Simulation summary

Task: estimate the HSE06 result for vanadium incorporated on the Si sublattice next to interstitial H in 4H-SiC (space group P6_3mc) (4H polytype, charge -1, spin 1/2, on the hexagonal site of Si, about Cs symmetry, nucleus: C with 3 Si at 1.85 Å and 1 V at 2.07 Å, 2.07 Å from the atom with the most spin) (remark: a mean over unlike nuclei or directions).
Answer: principal ¹³C hyperfine value (smallest in size) -11.4 MHz, principal ¹³C hyperfine value (middle in size) -11.7 MHz, principal ¹³C hyperfine value (largest in size) -15.6 MHz and core-polarization part of the isotropic ¹³C hyperfine coupling 1.11 MHz

Task: estimate the r2SCAN result for an O atom (bonded to 1 In and 3 Zn; 2.87 Å from the defect) at an O vacancy holding two H (charge 0; as two H on metals; the missing O was bonded to 2 In and 1 Zn; nearest metals Zn at 1.9 Å, In at 2.2 Å, In at 2.4 Å, Zn at 3.2 Å and In at 3.4 Å) in indium zinc oxide (amorphous, 5 In per 1 Zn) (remark: not checked against measurements; a learned potential made the glass; the structure isn't a minimum in HSE06; with the core hole its sign may differ).
Answer: initial-state O 1s binding-energy shift (relative to its element's mean in the defect-free film) 0.42 eV and initial-state O 1s binding-energy shift (relative to the same atom without the defect) 0.15 eV